With r2SCAN+rVV10, we obtain for Bi2DyK3Se6 (C2/m) a mean Bader basin volume V_Bader of K of 21.4 Å^3, a mean Bader basin volume V_Bader of Dy of 16.8 Å^3, a mean Bader basin volume V_Bader of Bi of 23.7 Å^3 and a mean Bader basin volume V_Bader of Se of 37.5 Å^3. With r2SCAN, we obtain for cesium hexafluoroaurate (R-3) a mean Bader basin volume V_Bader of Cs of 35.0 Å^3, a mean Bader basin volume V_Bader of Au of 11.3 Å^3 and a mean Bader basin volume V_Bader of F of 16.0 Å^3.